{"compound": "monoclinic AlRuVO5", "space_group": "P21/c", "method": "r2SCAN+U", "total magnetic moment per atom [Bohr magnetons per atom]": 0.19}
{"compound": "trigonal Al3C", "space_group": "P3", "method": "DFT (r2SCAN)", "theoretical density [g/cm3]": 2.82, "energy relative to the most stable decomposition products [meV per atom]": 128, "cohesive energy [eV/atom]": 4.60, "N(EF) [per eV per atom]": 0.26}
{"compound": "triclinic NiSc2SbO6", "space_group": "P-1", "method": "r2SCAN+U+rVV10", "calculated minimum direct band gap [eV]": 2.65}
{"compound": "cubic CoSe2", "space_group": "Pa-3", "method": "the RPA on formation and cohesion (on r2SCAN's orbitals)", "remark": "from ferromagnetic hcp Co", "RPA formation energy [eV/atom]": -0.31, "measured": "formation enthalpy = -0.3645 eV/atom (298.15 K, selected mean of calorimetric and electrochemical cell values)"}